First-principles data

We ran r²SCAN+rVV10 on the band of the skeletal bend at CH bonded to two C and Ru (mixed with the bend of CH bonded to two C and Ru; skeletal bend at Ru bonded to five C and two O; one mode per cell) at the reacting site before the step O-H* + O-Ru(C5H5)* → (O)2Ru* + CpH (earlier: RuCp2 binds at O-H and loses Cp as CpH) on amorphous SiO2 with 4.1 OH per nm² (1.5 nm² cell) (remark: not checked against measurements; one small patch, and a learned potential made the glass) and found that its integrated IR absorption intensity per cell, polarised along the surface normal is 0.1 km/mol.